DFT results

We ran SevenNet-0 (machine-learned potential) on MgCu2Se2 in P-3m1, No. 164 and found that its elastic constant C44 is 27.68 GPa, its Poisson's ratio (Hill average) is 0.334, its longitudinal speed of sound in a polycrystal is 4.164 km/s, its transverse speed of sound in a polycrystal is 2.077 km/s and its elastic Debye temperature is 264.4 K. When Ca2CdSeO6 in R-3, No. 148 is calculated with r2SCAN+D3(BJ) (remark: doubtful), the hole mass (harmonic mean over directions) is 2.518 m_e. When MgHgSi2As4 in I-4, No. 82 (in the unit cell of MgHgSi2P4) is calculated with M05-2X, the calculated band gap is 3.76 eV. When Cs2LiAlCl6 in Fm-3m (at 1 GPa) is calculated with r2SCAN, the static dielectric constant is 13.8. We ran HSE06 on La4ZrPb3O4 in I4mm, No. 107 and found that its formation energy is -2.13 eV per atom. When K5LiO2Po in P4/mmm, No. 123 is calculated with DD-RSH-CAM, the calculated smallest direct gap is 3.022 eV. When LaAlIn2O6 in R-3, No. 148 is calculated with PBEsol, the volume is 13.8 Å³ per atom. When MgCdTe2 in Pmn2_1, No. 31 is calculated with LDA, the formation energy is -0.55 eV per atom.